Computed values

Task: estimate the r²SCAN+D3 result for B1 LiCl.
Answer: high-frequency relative permittivity 2.87
In the lab, it shows an electronic permittivity of 2.75 (optical).